compound  symmetry  case  theory  remark  result  experimental value
orthorhombic Ge4 Hf1 Zr1  Amm2  -  DFT (r2SCAN)  -  bulk modulus B0 119 GPa  -
tetragonal Cu1 In1 Ti2 (102) surface  P4/mmm  -  r2SCAN+rVV10  -  E_surf 1.74 J m⁻²  -
orthorhombic Re1 Si1 Ta1 (210) surface  Pnma  -  r2SCAN+rVV10  -  E_surf 2.36 J m⁻²  -
ScZr2Sn  Cmcm  (001) surface  DFT (r2SCAN)  -  E_surf 1.44 J m⁻²  -
cubic Al3 Co4 Ge1 (110) surface  Im-3m  -  DFT (r2SCAN)  on the CoAl side of (110), next to Al and Co  activation barrier Ea for dissociative adsorption of N2(g) calculated with the r2SCAN functional 1.36 eV; r2SCAN E_act for N2_ads dissociation 2.07 eV; energy of the N2 dissociation transition state with the r2SCAN functional 1.362 eV; E_ads(dissociated N2, adjacent fragments, r2SCAN) -0.54 eV  -
monoclinic Ba1 O5 Sr4  C2/m  -  hybrid DFT (HSE06)  -  min[E_CB2(k) − E_CB1(k)] for k near the CBM (HSE06, up to 5 eV) 1.60 eV  -
Y-123 (Ba2YCu3O7)  -  -  r2SCAN+rVV10  -  net spin moment 0.00 μ_B/atom  -
tetragonal O4 Sn1 Zn2  I-42d  -  r2SCAN+rVV10  -  ΔHf -1.64 eV per atom  -
monoclinic Al2 Ca4 O11 Si2  C2  -  DD-r2SCANH  -  theoretical bandgap 8.31 eV  -
monoclinic Gd2 O9 W2  P21/c  -  DFT (r2SCAN)  -  mean atomic volume 12.4 Å3/atom  -
Li5Ti3O8  R-3m  -  DFT (r2SCAN)  the magnetic order is undecided  largest local moment 0.22 μB; saturation magnetization 0.00 T; Fermi-level spin polarization magnitude 0.00 %; energy of the lowest non-ferromagnetic order relative to the ferromagnetic state -2 meV per magnetic atom  -
monoclinic Mg1 Na2 O4 Si1 (010) surface  Pc  -  DFT (r2SCAN)  -  E_surf 0.89 J m⁻²  -
rhombohedral Mn1 Ni4 Zn3  R-3m  -  DFT (r2SCAN)  -  modulus of elasticity in shear 67 GPa; Young's modulus 176 GPa  -
orthorhombic Cd1 S3 Zn2  Cmc21  -  NEVPT2  -  Co(II) ⁴T1(F) d–d band energy 0.81 eV; Co²⁺ ⁴A_2 → ⁴T_1(P) transition energy 2.34 eV  -
MgO  Fm-3m  -  r2SCAN+rVV10  -  ρ_calc 3.62 g/cc; energy relative to competing phases -1578 meV per atom; cohesive energy (E_coh) 5.36 eV per atom  density 3.57 g/cm³ (periclase, ceramic, 298 K), cohesive energy 1013 kJ/mol, or 5.25 eV per atom (sum over several changes of state)
hexagonal Co2 La2 Te1  P63/mmc  -  DFT (r2SCAN)  the magnetic order is undecided  net spin moment 0.45 μ_B/atom  -
tetragonal K1 P4 Pd2  I4/mmm  -  DFT (r2SCAN)  -  modulus of elasticity in shear 32 GPa; Young's modulus 87 GPa  -
monoclinic As1 Na2 S3  P21/c  -  hybrid DFT (HSE06)  -  net spin moment 0.00 μ_B/atom  -
monoclinic Al1 As1 Cu1 O5  P21/c  -  DFT (r2SCAN)  -  ρ_calc 3.92 g/cc; energy relative to competing phases 0 meV per atom; cohesive energy (E_coh) 4.89 eV per atom  density 3.93 g/cm³ (urusovite, calculated from X-ray cell)
hexagonal Ge3 O9 Y2  P63/m  -  DFT (r2SCAN)  -  high-frequency dielectric constant 3.16; frequency of the lowest-lying optic mode at the zone centre 37 cm-1; wavenumber of the highest vibrational mode at the Brillouin zone center with TO–LO splitting 956 cm-1  -
monoclinic In1 Sb1 Se1  Pm  -  r2SCAN+rVV10  -  bulk modulus B0 22 GPa  -
BaFe31  Fm-3m  -  DFT (r2SCAN)  -  ΔHf 0.16 eV per atom  -
Co16GeO3(CO3)15  R32  -  r2SCAN+U  -  mean atomic volume 9.5 Å3/atom  -
monoclinic Hg1 Ho2 O4  C2/m  -  the study of doping limits (r2SCAN, against HSE06's band edges)  -  E_CBM − E_pin for n-type doping 0.92 eV; p-type pinning level E_pin − E_VBM 1.03 eV  -
cubic N1 Sc1 Zr3 (111) surface  Pm-3m  -  DFT (r2SCAN)  -  work function φ 4.10 eV  -
KZn4P3  R-3m  -  DFT (r2SCAN)  -  ΔHf -0.41 eV per atom  -
cubic Ge1 Mg2 O4 (310) surface  Fd-3m  -  r2SCAN+U  -  E_surf 2.00 J m⁻²  -
monoclinic In4 O8 Sn1  C2/m  -  DFT (r2SCAN)  -  high-frequency dielectric constant ε∞ (r2SCAN) 4.04  -
cubic Cr1 Ga4 (110) surface  Im-3m  -  DFT (r2SCAN)  -  Ead (intact H2O, r2SCAN) -0.59 eV  -
triclinic Al9 K1 Mg4 O36 Si9  P1  -  DFT (r2SCAN)  -  modulus of elasticity in shear 55 GPa; Young's modulus 146 GPa  -
LaY15Au16  Fm-3m  -  DFT (r2SCAN)  -  ρ_calc 10.30 g/cc; energy relative to competing phases 45 meV per atom; cohesive energy (E_coh) 4.67 eV per atom; DOS at the Fermi level 0.49 per eV per atom  -
Bi24RhSb7Se48  Cm  -  r2SCAN+rVV10  -  ΔHf -0.36 eV per atom  -